First-principles data

cubic PtRhFe4 in F-43m, neutral Fe on the Pt site (Fe_Pt), 24-atom supercell, elemental reference states
functional: PET-OMat-S (machine-learned potential)
defect formation enthalpy ΔHf: 0.76 eV

tetragonal Mg4BaGe2Si in P4/mmm, neutral Ge vacancy (V_Ge), 32-atom supercell, elemental reference states
functional: PET-OMAD-S (machine-learned potential)
defect formation enthalpy ΔHf: 1.71 eV

hexagonal In3RhCa3Ge2 (10-10) in P-62m, film thickness 19.0 Å
functional: WC
remark: doubtful: it includes the strain energy of another functional's geometry
γ_surf: 1.00 J/m2

Zr2V3Ir in P63/mmc, (10-10) surface, 13.3 Å film
functional: DFT (PBEsol)
E_vac − EF: 3.76 eV

Co5Cu2 in C2/m
functional: BLYP
N(E) within ~0.4 eV of EF: 0.981 states/eV per atom
spin polarization near the Fermi level: -60.85 %
maximum local spin moment: 1.530 Bohr magnetons

tetragonal ZnCoRhTa in I-4m2
functional: PET-OMat-S (machine-learned potential)
Voigt–Reuss–Hill shear modulus: 73.14 GPa
Hill-averaged Young's modulus: 196.4 GPa
C11: 266.8 GPa
C12: 164.0 GPa
C13: 187.1 GPa
C33: 261.0 GPa

trigonal Cd2OsC6N6 in P-31m, O at the N position (O_N), sublattice concentration 1/18
functional: SevenNet-l3i5+D3(BJ) (machine-learned potential)
ΔE_sub: -1.65 eV

tetragonal PdTeI in P42/mmc
functional: optB86b-vdW
N(E) within ~0.4 eV of EF: 0.519 states/eV per atom